Computed values

Ni3PtGe2Si2 (space group P4mm), -3% isotropic strain within the (001) plane; PBE (remark: doubtful); distance from platinum to the closest atom in its first coordination shell: 2.457 Å
WSe3 (space group P4/ncc); r2SCAN+D3(BJ); theoretical density: 6.113 g/cm^3; average nearest-neighbor distance: 2.345 Å; unit-cell edge length a: 6.174 Å; cell parameter along the c axis: 11.99 Å; minimum distance from W to any other atom: 2.238 Å
HfSi5N8 (space group R-3m); mBJ; CBM effective mass: 0.51 m₀
ferroelectric TaLiO3; PBE (remark: doubtful: the k-points may have missed a band edge, or a crossing of bands); reciprocal of the direction-averaged inverse hole effective mass: 1.892 m₀
ZrGeO4 (space group P-421m); rigid-ion Morse (force field); G_VRH: 140.2 GPa; aggregate Young's modulus Y (VRH): 357.8 GPa; C11: 382.0 GPa; C12: 224.2 GPa; C13: 158.3 GPa; C33: 558.2 GPa
AgAu (space group Fd-3m); r2SCAN; mean density of states in a window of roughly ±0.4 eV centred on E_F: 0.296 states/eV per atom
Ru3ThSi2 (space group P6/mmm); r2SCAN; mean density of states in a window of roughly ±0.2 eV centred on E_F: 0.544 states/eV per atom
BiSnCuAg (space group P3m1); r2SCAN; volume: 22.4 Å3/atom
TaScSr2O6 (space group Amm2); MACE-MPA-0 (machine-learned potential); G_VRH: 68.65 GPa; aggregate Young's modulus Y (VRH): 175.7 GPa
ordered Hf0.5Zr0.5C (space group R-3m), applied [0001]–[1-100] shear of +1.8%; MACE-MPA-0 (machine-learned potential); total energy per atom referenced to zero strain: 2.557 meV atom⁻¹; tangential stress: 3.514 GPa
VScPSb (space group P63mc); PET-MAD-S 1.6 (machine-learned potential); bulk modulus B: 101 GPa
ordered CdSe0.5S0.25Te0.25 (space group Pmm2); r2SCAN; unit-cell edge length a: 4.372 Å; b-axis lattice constant: 8.760 Å; cell parameter along the c axis: 6.145 Å; theoretical density: 5.413 g/cm^3; average nearest-neighbor distance: 2.628 Å; distance from selenium to the closest atom in its first coordination shell: 2.659 Å
Sn5CdO6 (space group Cmm2); rVV10; formation energy: -1.35 eV atom⁻¹
FeAuNi2 (space group R-3m); r2SCAN+rVV10; magnetization M: 1.09 Bohr magnetons per atom
IrCoRu (space group P3m1); MACE-MPA-0 (machine-learned potential) (remark: not the ground state); formation energy: 0.10 eV atom⁻¹
Ni5La3SiO14 (space group P3); PBE+U; unit-cell edge length a: 8.007 Å; cell parameter along the c axis: 5.196 Å